DFT results

an O vacancy with added 2 H near the interface of amorphous SiO2 on amorphous InGaZnO4, 5.6 Å into the amorphous SiO2 from interface 1 by hybrid DFT (HSE06) (remark: one site in one model; the passivant doesn't stay bonded at the defect; includes a wider rearrangement of the stack; an unsure charge correction; not checked against measurements) -> passivation reaction energy (negative if exothermic) exchanging atoms with H2 molecules (Fermi level at mid-gap of amorphous InGaZnO4) -3.63 eV
C dangling bond (backed by three Si, a C adatom over a second-layer C) with added H near the interface of SiO2 on the polar faces of 4H-SiC, 0.4 Å from interface 1 on the amorphous SiO2 side, Si-face (0001) 4H-SiC/SiO2 interface by hybrid DFT (HSE06) (remark: one site in one model; a lower structure may be missing; this method missed its lab check) -> passivation reaction energy (negative if exothermic) exchanging atoms with H2 molecules (Fermi level at mid-gap of 4H-SiC) -1.47 eV
Si_Ga-H complex near the a-Al2O3/a-InGaZnO4 interface, 2.1 Å deep in a-InGaZnO4, measured from interface 1 by DFT (r2SCAN) (remark: one site in one model; not checked against measurements) -> passivation reaction energy (negative if exothermic) exchanging atoms with H2 molecules (Fermi level at mid-gap of amorphous InGaZnO4) -2.08 eV
N DB (two Si backbonds) + H near the Si3N4/Si(001) interface, 0.4 Å deep in a-Si3N4, measured from interface 1 by DFT (r2SCAN) (remark: one site in one model; the defect moves or rebonds away from this site; a lower structure may be missing; not checked against measurements) -> passivation reaction energy (negative if exothermic) exchanging atoms with H2 molecules (Fermi level at mid-gap of Si) -0.88 eV
Ge dangling bond (backed by two Si and one Ge) with added H near the interface of SiO2 on relaxed Si0.5Ge0.5(001), d_int = 1.4 Å (in Si0.5Ge0.5, from interface #1) by HISS (remark: one site in one model; a lower structure may be missing; the same calculation in HSE06 missed its lab check) -> passivation reaction energy (negative if exothermic) exchanging atoms with H2 molecules (Fermi level at mid-gap of Si0.5Ge0.5) -0.88 eV
B_Si–H complex near the Si(001)/SiO2 interface, Si side of interface 1, d = 3.7 Å by hybrid DFT (HSE06) (remark: one site in one model; not checked against measurements) -> passivation reaction energy (negative if exothermic) exchanging atoms with H2 molecules (Fermi level at mid-gap of Si) 0.45 eV
Si0.75Ge0.25(110)/SiO2 interface with Si0.75Ge0.25 pseudomorphically strained to Si, Si dangling bond (backed by three Si, a centre of the Pb family) with added H near the interface, d_int = 1.0 Å (in Si0.75Ge0.25, from interface #1) by DFT (r2SCAN) (remark: one site in one model; a lower structure may be missing; the same calculation in HSE06 missed its lab check) -> passivation reaction energy (negative if exothermic) exchanging atoms with H2 molecules (Fermi level at mid-gap of Si0.75Ge0.25) -1.11 eV
a Si dangling bond (backed by two Si and one O) with added H near the interface of La-doped HfO2/SiO2 on Si(001), 0.5 Å into the Si from interface 1, the upper (001) face of Si against SiO2 by HISS (remark: one site in one model; a lower structure may be missing; the same calculation in HSE06 missed its lab check) -> passivation reaction energy (negative if exothermic) exchanging atoms with H2 molecules (Fermi level at mid-gap of Si) -1.44 eV
a Ge dangling bond (backed by two Ge and one O) with added H near the interface of Al2O3 on Ge(001), 0.2 Å into the Ge from interface 2, the lower (001) face of Ge against Al2O3 by hybrid DFT (HSE06) (remark: one site in one model; a lower structure may be missing; not checked against measurements) -> passivation reaction energy (negative if exothermic) exchanging atoms with H2 molecules (Fermi level at mid-gap of Ge) -0.43 eV
V_GaH_2 near the interface of amorphous Al2O3 on amorphous InGa3Zn2O8, 2.2 Å deep in a-InGa3Zn2O8, measured from interface 1 by hybrid DFT (HSE06) (remark: one site in one model; includes a wider rearrangement of the stack; not checked against measurements) -> passivation reaction energy (negative if exothermic) exchanging atoms with H2 molecules (Fermi level at mid-gap of amorphous InGa3Zn2O8) -4.14 eV
Al on In's site with added H near the interface of amorphous Al2O3 on amorphous In3GaZn2O8, 2.3 Å into the amorphous In3GaZn2O8 from interface 1 by DFT (r2SCAN) (remark: one site in one model; not checked against measurements) -> passivation reaction energy (negative if exothermic) exchanging atoms with H2 molecules (Fermi level at mid-gap of amorphous In3GaZn2O8) -2.16 eV
N dangling bond (backed by two Si) with added H near the interface of SiO2 on Si3N4, 6.0 Å deep in a-Si3N4, measured from interface 2 by hybrid DFT (HSE06) (remark: one site in one model; a lower structure may be missing; not checked against measurements) -> passivation reaction energy (negative if exothermic) exchanging atoms with H2 molecules (Fermi level at mid-gap of amorphous Si3N4) -1.81 eV
Si on Zn's site with added H near the interface of amorphous Al2O3 on amorphous InGaZn4O7, 2.6 Å into the amorphous InGaZn4O7 from interface 1 by DFT (r2SCAN) (remark: one site in one model; includes a wider rearrangement of the stack; not checked against measurements) -> passivation reaction energy (negative if exothermic) exchanging atoms with H2 molecules (Fermi level at mid-gap of amorphous InGaZn4O7) -0.90 eV
near-interface O vacancy with incorporated H in the Al2O3/Si(001) stack, 0.2 Å into the amorphous Al2O3 from interface 1, the upper (001) face of Si against Al2O3 by DFT (r2SCAN) (remark: one site in one model; not checked against measurements) -> passivation reaction energy (negative if exothermic) exchanging atoms with H2 molecules (Fermi level at mid-gap of Si) 0.47 eV
In vacancy with one extra H atom near the interface between (001)-oriented bixbyite In2O3 and an amorphous Al2O3 overlayer, in bixbyite In2O3, 3.7 Å from interface 1 by DFT (r2SCAN) (remark: one site in one model; not checked against measurements) -> passivation reaction energy (negative if exothermic) exchanging atoms with H2 molecules (Fermi level at mid-gap of bixbyite In2O3) -2.93 eV
Al_In-H complex near the a-HfO2/a-In3GaZn2O8 interface, 6.9 Å deep in a-In3GaZn2O8, measured from interface 1 by HISS (remark: one site in one model; includes a wider rearrangement of the stack; not checked against measurements) -> passivation reaction energy (negative if exothermic) exchanging atoms with H2 molecules (Fermi level at mid-gap of amorphous In3GaZn2O8) -2.32 eV
H-decorated •Ge≡Ge_3 center in the near-interface region of a HfO2/Ge(001) stack, 0.6 Å from the bottom HfO2/Ge(001) interface (interface 2), on the Ge side by hybrid DFT (HSE06) (remark: one site in one model; a lower structure may be missing; not checked against measurements) -> passivation reaction energy (negative if exothermic) exchanging atoms with H2 molecules (Fermi level at mid-gap of Ge) -0.47 eV
Sn_In-H complex near the a-HfO2/a-In2O3 interface, 0.3 Å deep in a-In2O3, measured from interface 1 by hybrid DFT (HSE06) (remark: one site in one model; its depth differs with its charge; not checked against measurements) -> passivation reaction energy (negative if exothermic) exchanging atoms with H2 molecules (Fermi level at mid-gap of amorphous In2O3) -2.11 eV
N dangling bond (backed by three Ga) with added H near the interface of Si3N4 on the polar faces of Al0.25Ga0.75N, in the Al0.25Ga0.75N, 1.0 Å away from interface 2 with Si3N4, nitrogen face (000-1) by HISS (remark: one site in one model; a lower structure may be missing; not checked against measurements) -> passivation reaction energy (negative if exothermic) exchanging atoms with H2 molecules (Fermi level at mid-gap of Al0.25Ga0.75N) -2.27 eV
Ga dangling bond (backed by three As) with added H near the interface of Al2O3 on In0.5Ga0.5As(110), lower In0.5Ga0.5As (110) face against Al2O3, interface 2, 0.8 Å into In0.5Ga0.5As by HISS (remark: one site in one model; a lower structure may be missing; not checked against measurements) -> passivation reaction energy (negative if exothermic) exchanging atoms with H2 molecules (Fermi level at mid-gap of In0.5Ga0.5As) 0.15 eV
an N dangling bond (backed by two Ga and one Al) with added H near the interface of Al2O3 on Al0.25Ga0.75N(0001), 1.3 Å into the Al0.25Ga0.75N from interface 2, the N face, (000-1), of Al0.25Ga0.75N against Al2O3 by DFT (r2SCAN) (remark: one site in one model; a lower structure may be missing; not checked against measurements) -> passivation reaction energy (negative if exothermic) exchanging atoms with H2 molecules (Fermi level at mid-gap of Al0.25Ga0.75N) -2.02 eV
dangling bond on oxygen bridging two aluminum atoms, with hydrogen introduced, near the interface of an amorphous Al2O3 film on a single layer of MoS2, 2.1 Å deep in a-Al2O3, measured from interface 2 by r²SCAN+rVV10 (remark: one site in one model; a lower structure may be missing; not checked against measurements) -> passivation reaction energy (negative if exothermic) exchanging atoms with H2 molecules (Fermi level at mid-gap of monolayer MoS2) -2.11 eV
H-decorated O vacancy near the interface of amorphous HfO2 on amorphous InGaZnO4, 1.0 Å deep in a-InGaZnO4, measured from interface 1 by DFT (r2SCAN) (remark: one site in one model; includes a wider rearrangement of the stack; a lower structure may be missing; the passivant doesn't stay bonded at the defect; not checked against measurements) -> passivation reaction energy (negative if exothermic) exchanging atoms with H2 molecules (Fermi level at mid-gap of amorphous InGaZnO4) -1.79 eV